DFT results

Task: estimate the PBE result for Cl6 Rb2 W1 Zr1 (No. 164).
Answer: hole effective mass mh* harmonically averaged over directions 1.075 m_e